Li2BaGeO4 in I-42m, tetragonal; HSE06; calculated Eg (direct) 5.694 eV
SnSiS4 in I-4, tetragonal; DSH; calculated Eg (direct) 4.218 eV
Ga4NP2Sb in P-4m2; HSE06; calculated Eg (direct) 0.429 eV; Hill shear modulus 52.45 GPa; modulus of elasticity (Hill average) 131.8 GPa; stiffness matrix element C11 174.7 GPa; stiffness matrix element C12 39.09 GPa; stiffness matrix element C13 64.06 GPa
B5Bi2As2Sb in R3m, rhombohedral, (0001) biaxial strain, ε = +1%; AM05; calculated Eg (direct) 0.280 eV